{"compound": "pristine monoclinic HfO2(-111)", "system": "surface Hf atom (bonded to 6 O, and to N of the adsorbate; 0.9 Å below the adsorbate-free surface's top heavy atom; one of 3 alike) beside the adsorbed product of the step HfCp(NMe2)3 → Hf(C5H5)(NMe2)2* + NMe2*, adsorbed at a surface density of 0.76 × 10¹⁴ per cm²", "method": "PBEsol ΔSCF on r2SCAN+rVV10 geometries", "remark": "its lab check passed, but had no case like this; the product may have lower forms; less sure for a transition metal in a compound", "core-level Hf 4f7/2 binding-energy shift (relative to the substrate's own line) [eV]": -0.09}